First-principles data

transition-state theory on r²SCAN+rVV10 run on OH-terminated amorphous SiO2 (4.1 OH nm⁻²), reaction Mo(MeCp)(CO)2(NO) → Mo(MeCp)(CO)(NO)* + CO (Mo(MeCp)(CO)2(NO) = dicarbonyl(methylcyclopentadienyl)(nitrosyl)molybdenum) at a full inhibitor layer of (dimethylamino)trimethylsilane (bound by SiMe3(NMe2) + H* → SiC3H9* + C2H7N; 2.8 per nm²), 1.45 nm² supercell, gas pressure 10 Pa (remark: not checked against measurements; one patch of a glass that a learned potential made; the slab has a lower form; with estimated vibrations) finished: Arrhenius activation energy of the reaction from the adsorbed state (250 °C) = 2.33 eV, log10 of the prefactor of the reaction from the adsorbed state in s⁻¹ (250 °C) = 12.0, log10 of the rate constant of the reaction from the adsorbed state in s⁻¹ (250 °C) = -10.5, log10 of the reverse rate constant in s⁻¹ (250 °C) = 9.5, log10 of the reaction probability per collision (250 °C) = -24.0
optB88-vdW//r²SCAN+rVV10 run on model Ru native oxide: disordered RuO2 overlayer on Ru(0001), 3.8 OH per nm², reaction C4H9S* + H2O → BuSH + OH* at a full inhibitor layer of butanethiol (bound by BuSH + OH* → C4H9S* + H2O; 3.8 per nm²), 1.57 nm² surface unit cell (remark: r2SCAN+rVV10 missed its lab check on layers' densities and losses; its electronic state is in doubt; one patch of a glass that a learned potential made) finished: reaction energy (from the separated reactants to the adsorbed products) = 0.92 eV, reaction energy (from the separated reactants to the separated products) = 1.68 eV, desorption energy of the gaseous product = 0.77 eV
optB88-vdW//r²SCAN+rVV10 run on amorphous HfO2 with 6.7 OH per nm², reaction [C4H9S]* + InMe3 → Me* + [C4H9S]InMe2 (InMe3 = trimethylindium) at a full inhibitor layer of butanethiol (bound by BuSH + OH* → C4H9S* + H2O; 3.3 per nm²), less one molecule per cell,, 1.19 nm² cell (remark: not checked against measurements; one patch of a glass that a learned potential made) finished: reaction energy (from the separated reactants to the separated products) = 1.81 eV
transition-state theory on rev-vdW-DF2//r²SCAN+rVV10 run on clean (111) facet of Cu, reaction [C5H7O2]* + Ru(PhEt)(Et-chd) → [C5H7O2]Ru(PhEt)* + Et-chd (Ru(PhEt)(Et-chd) = (1-ethyl-1,4-cyclohexadiene)(ethylbenzene)ruthenium) at a full inhibitor layer of acetylacetone (enol) (bound by Hacac → C5H7O2* + ½ H2; 2.7 per nm²), less one molecule per cell,, 1.48 nm² supercell, gas pressure 10 Pa (remark: not checked against measurements; from a constrained structure, not a true saddle; the constraint may raise the top; the true top may be higher; with estimated vibrations) finished: log10 of the net rate per site in s⁻¹, ignoring competing reactions (150 °C) = -8.4, log10 of the net rate per site in s⁻¹, ignoring competing reactions (250 °C) = -6.7, log10 of the net rate per site in s⁻¹, ignoring competing reactions (350 °C) = -5.5
transition-state theory on rev-vdW-DF2//r²SCAN+rVV10 run on bare TiN(100), reaction C2H5O* → C2H4O + H* at a full inhibitor layer of ethanol (bound by EtOH → C2H5O* + ½ H2; 6.7 per nm²), 1.78 nm² cell (remark: r2SCAN+rVV10 missed its lab check on layers' densities and losses; a structure isn't fully relaxed; an approximate top, which may be no true saddle; other bonds change too; the reference surface relaxed to a lower form; the saddle may be that of another motion; with estimated vibrations) finished: log10 of the net rate per site in s⁻¹, ignoring competing reactions (150 °C) = -17.9, log10 of the net rate per site in s⁻¹, ignoring competing reactions (250 °C) = -11.9, log10 of the net rate per site in s⁻¹, ignoring competing reactions (350 °C) = -7.8, log10 of the net rate per site in s⁻¹, ignoring competing reactions (450 °C) = -4.9
transition-state theory on HSE06-D3(BJ)//r²SCAN+rVV10 (no better than guessing on published processes) run on Si0.5Ge0.5(100), with OH on each dimer's Si and H on its Ge, on alternate sides of the row versus amorphous SiO2 with 4.1 OH per nm², initial uptake of HfCl4 with no inhibitor, precursor at 10 Pa (remark: r2SCAN+rVV10 missed its lab check on sticking probabilities; first steps on ideal surfaces, not a film's selectivity; one patch of a glass that a learned potential made; the slab has a lower form; this approach missed its lab check on selectivity) finished: log10 of the uptake rate on hydroxylated SiGe over that on SiO2 (150 °C) = 0.0, log10 of the uptake rate on hydroxylated SiGe over that on SiO2 (250 °C) = 0.0, log10 of the uptake rate on hydroxylated SiGe over that on SiO2 (350 °C) = -0.1
transition-state theory on HSE06-D3(BJ)//r²SCAN+rVV10 run on a-Si3N4 with 4.3 NH2/nm² and 4.3 NH/nm², reaction [C6H5O]* + Ru(EtCp)2 → EtCp* + [C6H5O]Ru(EtCp) (Ru(EtCp)2 = bis(ethylcyclopentadienyl)ruthenium) at a full inhibitor layer of phenol (bound by phenol → C6H5O* + H*; 1.7 per nm²), 1.16 nm² supercell, gas pressure 10 Pa (remark: not checked against measurements; from a constrained structure, not a true saddle; its edge-sharing tetrahedra may be unusually reactive; one patch of a glass that a learned potential made; the slab has a lower form; with estimated vibrations) finished: log10 of the rate constant of the reaction from the adsorbed state in s⁻¹ (250 °C) = -43.7
transition-state theory on optB88-vdW//r²SCAN+rVV10 run on clean (0001) facet of Ru, reaction Ru(tmm)(CO)3 → C7H5O3Ru* + H* (by C-H scission; Ru(tmm)(CO)3 = tricarbonyl(trimethylenemethane)ruthenium) at a full inhibitor layer of (3-aminopropyl)triethoxysilane (bound by APTES → SiC9H22NO3* + ½ H2; 1.3 per nm²), 1.57 nm² supercell, gas pressure 10 Pa (remark: not checked against measurements; with estimated vibrations) finished: Arrhenius activation energy of the reaction from the adsorbed state (250 °C) = 0.55 eV, log10 of the rate constant of the reaction from the adsorbed state in s⁻¹ (250 °C) = 7.1, log10 of the reverse rate constant in s⁻¹ (250 °C) = 6.3, log10 of the reaction probability per collision (250 °C) = -4.3